DFT results

CdCaBaAs₂(010) slab (No. 36), 8.8 Å film / GW (G0W0 from PBEsol) / computed minimum vertical band gap 1.317 eV
ZrNiB4 (Cmmm), Pt substituting for Ni, 1 in 4 / HSE12s+SOC / density of states within about 0.4 eV of the Fermi energy 0.216 states/eV per atom